Computed values

1. Al2Y in Fd-3m, disorder due to antisite defects, LRO parameter 0.76, ordered = 1, random = 0: DFT-PBEsol typical d_NN(Y–Y) 3.34 Å, typical nearest-neighbor distance from Y to Al 3.11 Å, typical d_NN(Al–Al) 2.71 Å